Simulation summary

With PET-OMat-S (machine-learned potential), we obtain for Ba2NH [R-3m] (-1% biaxial strain in the (0001) plane) an energy relative to the unstrained cell of 1.228 meV/atom and a mean in-plane stress, positive in tension of -0.807 GPa. Calculations on zinc blende ZnSe (+1% (111) biaxial strain) with PET-OMat-S+D3(BJ) (machine-learned potential) yield an energy relative to the unstrained cell of 1.821 meV/atom and a mean in-plane stress, positive in tension of 1.263 GPa. Calculations on wurtzite zinc monosulfide [P6₃mc, hexagonal] (biaxially strained by +3% in the (0001) plane, cell otherwise fixed) with LDA yield an energy relative to the unstrained cell of 19.01 meV/atom and a mean in-plane stress, positive in tension of 5.333 GPa. Calculations on C15 HfZn₂ [Fd3̄m, cubic] (+1.6% (001) biaxial strain) with PET-OMat-S (machine-learned potential) yield an energy relative to the unstrained cell of 5.173 meV/atom and a mean in-plane stress, positive in tension of 3.044 GPa.